Calculated properties

r2SCAN meta-GGA run on anatase TiO2, complex of substitutional nitrogen on the oxygen site and substitutional nitrogen on the oxygen site, charge +2, Ci but nearly C2h symmetry, atom: the other of the defect's two N, with 1 N and 3 Ti as neighbours finished: largest principal self-force constant with all other atoms frozen = 63.7 eV/Å², on-site force constant along the intermediate principal axis (all other atoms fixed) = 21.7 eV/Å², lowest eigenvalue of the single-atom Hessian (all other atoms frozen) = 4.64 eV/Å²
r2SCAN meta-GGA run on hafnon (HfSiO4), complex of a hafnium vacancy and substitutional fluorine on the oxygen site, charge -1, C1 symmetry, atom: the defect's F, with 1 Si and 1 Hf as neighbours finished: largest principal self-force constant with all other atoms frozen = 31.4 eV/Å², on-site force constant along the intermediate principal axis (all other atoms fixed) = 5.92 eV/Å², lowest eigenvalue of the single-atom Hessian (all other atoms frozen) = 3.60 eV/Å²
r2SCAN meta-GGA run on diamond-cubic Ge (space group Fd-3m, No. 227), complex of antimony at a substitutional site and phosphorus at a substitutional site, at the measured lattice, charge 0, C3v symmetry, atom: the defect's P, with 3 Ge as neighbours finished: largest principal self-force constant with all other atoms frozen = 13.0 eV/Å², on-site force constant along the intermediate principal axis (all other atoms fixed) = 13.0 eV/Å², lowest eigenvalue of the single-atom Hessian (all other atoms frozen) = 3.11 eV/Å²
r2SCAN meta-GGA run on wurtzite GaN (space group P63mc), B on Ga's site next to interstitial Ga, charge +1, Cs symmetry, atom: the defect's B, with 1 N and 4 Ga as neighbours finished: largest principal self-force constant with all other atoms frozen = 85.1 eV/Å², on-site force constant along the intermediate principal axis (all other atoms fixed) = 4.59 eV/Å², lowest eigenvalue of the single-atom Hessian (all other atoms frozen) = 4.31 eV/Å²
r2SCAN meta-GGA run on rutile SnO2 (space group P4_2/mnm, No. 136), complex of an interstitial hydrogen atom and substitutional gallium on the tin site, charge 0, Cs symmetry, atom: the defect's H, with 1 O as neighbours finished: largest principal self-force constant with all other atoms frozen = 41.5 eV/Å², on-site force constant along the intermediate principal axis (all other atoms fixed) = 4.09 eV/Å², lowest eigenvalue of the single-atom Hessian (all other atoms frozen) = 2.61 eV/Å², harmonic zero-point energy difference (H minus D) = 93 meV
r2SCAN meta-GGA run on theta-Al2O3 (space group C2/m, No. 12), complex of substitutional silicon on the aluminum site and substitutional nitrogen on the oxygen site, charge +1, at a 3-fold site of O, C1 symmetry, atom: the defect's Si, with 3 O and 1 N as neighbours finished: largest principal self-force constant with all other atoms frozen = 45.3 eV/Å², on-site force constant along the intermediate principal axis (all other atoms fixed) = 42.8 eV/Å², lowest eigenvalue of the single-atom Hessian (all other atoms frozen) = 36.0 eV/Å²
r2SCAN meta-GGA run on 3C-SiC, complex of an interstitial hydrogen atom and a carbon-on-silicon antisite defect, 3C polytype, charge 0, C3v symmetry, atom: the defect's C, with 3 C and 1 H as neighbours finished: largest principal self-force constant with all other atoms frozen = 25.9 eV/Å², on-site force constant along the intermediate principal axis (all other atoms fixed) = 25.8 eV/Å², lowest eigenvalue of the single-atom Hessian (all other atoms frozen) = 11.2 eV/Å²
r2SCAN meta-GGA run on h-BN, complex of a nitrogen-on-boron antisite defect and substitutional carbon on the boron site, at the measured lattice, charge -1, C1 symmetry, atom: the defect's C, with 3 N as neighbours (remark: the structure may be metastable in r2SCAN) finished: largest principal self-force constant with all other atoms frozen = 73.7 eV/Å², on-site force constant along the intermediate principal axis (all other atoms fixed) = 48.1 eV/Å², lowest eigenvalue of the single-atom Hessian (all other atoms frozen) = 17.9 eV/Å²
r2SCAN meta-GGA run on ZrSiO4 (space group I4_1/amd, No. 141), complex of an interstitial hydrogen atom and an interstitial hydrogen atom, charge 0, C2 symmetry, atom: the other of the defect's two H, with 1 H and 1 Zr as neighbours finished: largest principal self-force constant with all other atoms frozen = 37.3 eV/Å², on-site force constant along the intermediate principal axis (all other atoms fixed) = 3.67 eV/Å², lowest eigenvalue of the single-atom Hessian (all other atoms frozen) = 2.32 eV/Å², harmonic zero-point energy difference (H minus D) = 74 meV
r2SCAN meta-GGA run on zinc-blende InP, complex of substitutional oxygen on the phosphorus site and substitutional oxygen on the phosphorus site, charge +2, C2v symmetry, atom: the other of the defect's two O, with 3 In as neighbours (remark: the structure may be metastable in r2SCAN) finished: largest principal self-force constant with all other atoms frozen = 8.92 eV/Å², on-site force constant along the intermediate principal axis (all other atoms fixed) = 8.26 eV/Å², lowest eigenvalue of the single-atom Hessian (all other atoms frozen) = 2.82 eV/Å²
r2SCAN meta-GGA run on w-AlN, substitutional phosphorus on the aluminum site, charge +2, C3v symmetry, atom: the defect's P, with 4 N as neighbours finished: largest principal self-force constant with all other atoms frozen = 39.9 eV/Å², on-site force constant along the intermediate principal axis (all other atoms fixed) = 39.9 eV/Å², lowest eigenvalue of the single-atom Hessian (all other atoms frozen) = 38.4 eV/Å²
r2SCAN meta-GGA run on o-HfO2 (space group Pca2_1, No. 29), complex of substitutional strontium on the hafnium site and substitutional carbon on the oxygen site, charge -2, at a 4-fold site of O, C1 symmetry, atom: the defect's C, with 1 O, 3 Hf and 1 Sr as neighbours finished: largest principal self-force constant with all other atoms frozen = 32.7 eV/Å², on-site force constant along the intermediate principal axis (all other atoms fixed) = 14.4 eV/Å², lowest eigenvalue of the single-atom Hessian (all other atoms frozen) = 11.7 eV/Å²